First-principles data

HSEsol gives CsRb2BiF6 (R3) an elastic stiffness c33 of 21.02 GPa, an elastic stiffness c44 of 9.05 GPa, a VRH Poisson's ratio of 0.338, a v_L (polycrystal) of 2.745 km s⁻¹, a polycrystalline shear wave velocity of 1.357 km s⁻¹ and a θ_D from the mean sound velocity of 159.5 K.
r²SCAN+D3(BJ)-ATM predicts that BaBiAsO6 (P312) has a computed bandgap energy of 2.25 eV.